With r²SCAN-D4//ωB97X-D3(BJ), we obtain for the gas-phase dissociative electron attachment e⁻ + Mg(OH)(dmap) → Mg(OH) + dmap⁻ (dmap: 1-dimethylamino-2-propoxo) (remark: not checked against measurements) a thermochemical threshold at 0 K of 2.87 eV. With HSE06 on r²SCAN geometries, we obtain for an O atom (neighbours Ga at 1.85 Å (which has 3 O), Ga at 1.86 Å (4 O), Ga at 1.97 Å (5 O); 2.76 Å from the defect) at interstitial H (charge -1; as H on metal; nearest metals Ga at 1.6 Å, In at 2.3 Å, Ga at 3.0 Å, In at 3.1 Å and Ga at 3.2 Å) in a-InGaO (In:Ga = 1:5) (remark: such values missed their lab check; a learned potential made the glass; usually not the lowest form at this charge) a NQCC C_Q for ¹⁷O of 4.81 MHz and a quadrupolar asymmetry of 0.31. Calculations on the reaction CHCHCHCHCCH2C* → CHCCHCHCCH2C* + H* on Ir(100) with harmonic transition-state theory on RPBE//rev-vdW-DF2 yield a decadic logarithm of the forward rate coefficient in s⁻¹ at 200 °C of 12.1, a decadic logarithm of the forward rate coefficient in s⁻¹ at 300 °C of 12.2, a decadic logarithm of the forward rate coefficient in s⁻¹ at 400 °C of 12.3 and a log10(k_rev/s⁻¹) at 300 °C, per site at unit coverages of 5.8. With r²SCAN+rVV10, we obtain for a free-standing (101) film of 8 cation layers cut from polar orthorhombic (Pca21) Hf0.5Zr0.5O2 (polar axis c, Hf and Zr in alternate planes, with 3 HCl taken up on each face per 37 Å² cell) (remark: not checked against measurements; it may have no barrier to the lower form; sensitive to the arrangement of H; only metastable; the k-mesh can miss a band edge) an E_vac − E_CBM(bulk) at the positive polar face of 4.02 eV and an electron affinity from the bulk CBM at the negative polar surface of 4.51 eV.